Computed values

- K6Na6BiSb3 (Cm): PET-OMat-S (machine-learned potential) V/N 37.1 A^3/atom